Computed values

Task: estimate the r2SCAN+rVV10 result for Mg5 cluster on Ta(110) (most stable structure that is 3D or stands on the surface).
Answer: d_min(Mg-Mg) in the cluster 2.92 angstrom, d_min(Ta_surf) 2.93 angstrom, total Bader charge of the cluster 3.26 e, cluster net spin magnetic moment from Hirshfeld analysis 0.0 μB and adhesion energy of the cluster to the support, without cluster relaxation energy (positive = attractive) 8.94 eV